Computed values

Within hybrid DFT (HSE06), the Sb–vacancy pair (E center) (SbSi–VSi) in Si (charge -2, spin 1/2, about D3d symmetry, nucleus: Si with 4 Si at 2.36 Å, 3.84 Å from the atom with the most spin, mean of 6 alike) (remark: probably depends on the cell's size; sensitive to the k-mesh) is found to have an integrated spin magnetization in the atom's Voronoi volume of 0.002 electrons.
Co on Hf's site in monoclinic HfO2 (space group P21/c) (charge +1, spin 1, about C1 symmetry, nucleus: Hf with 7 O at 2.03 to 2.37 Å, 4.1 Å from the atom with the most spin) was studied in PBEsol on HSE06 geometries (remark: a lower, rearranged state exists; the ground state is unsure; another electronic state than HSE06's), where its integrated spin magnetization in the atom's Voronoi volume equals -0.004 electrons.
Within PBEsol on HSE06 geometries, F on C's site next to interstitial O in 4H-SiC (space group P63mc) (4H polytype, charge 0, spin 1/2, on the quasi-cubic site of C, about Cs symmetry, nucleus: Si with 4 C at 1.87 to 1.90 Å, 3.06 Å from the atom with the most spin) (remark: probably depends on the cell's size) is found to have an integrated spin magnetization in the atom's Voronoi volume of 0.025 electrons.
Interstitial Si in beta-Si3N4 (space group P63/m) (charge -1, spin 1/2, about Cs symmetry, nucleus: Si with 1 N at 2.08 Å and 1 Si at 2.28 Å, part of the defect and with the most spin) was studied in hybrid DFT (HSE06), where its integrated spin magnetization in the atom's Voronoi volume equals 0.649 electrons, its site-projected net spin of s character (PAW sphere) equals 0.004 electrons, its Np↑ − Np↓ in the atom's PAW sphere equals 0.240 electrons and its d-orbital spin population in the atom's PAW sphere equals 0.002 electrons.
Within PBEsol on HSE06 geometries, the Mg-F pair (Mg_{Si}–F_{i}) in α-quartz SiO2 (charge -2, spin 1/2, about C1 symmetry, nucleus: Si with 4 O at 1.59 to 1.62 Å, 3.25 Å from the atom with the most spin) is found to have an integrated spin magnetization in the atom's Voronoi volume of 0.000 electrons.